Simulation summary

protonolysis reaction AlH(C2H5)2(g) + H2(g) → AlH2(C2H5)(g) + C2H6(g) | ωB97X-D3(BJ) | length of the newly formed Al–H bond in the first product: 1.59 Å | Mayer bond order of the new Al-H bond in the first product: 0.95 | Hirshfeld partial charge on the Al atom of the first product: 0.51 e | d(H–C) of the new bond in the second product: 1.10 Å | MBO(H–C) for the new bond in the second product: 0.98
an intermediate of the gas-phase ligand exchange AlH(CH3)2 + Al(N(CH3)2)3 → Al(N(CH3)2)(CH3)2 + AlH(N(CH3)2)2, singlet, with both the old and the new bonds | ωB97X-D3(BJ) | Al–H distance (bond formed in the reaction): 1.73 Å | Mayer bond order of the Al–H bond formed in the reaction: 0.51